| Crystal | Symmetry | Theory | net spin moment [μB per atom] |
|---|---|---|---|
| cubic CoCs3I5 | P-43m | PBE | 0.33 |